## pyrochlore Sn2Sm2O7
HSE06 results
remark: 4f levels left out
computed least direct gap: 4.50 eV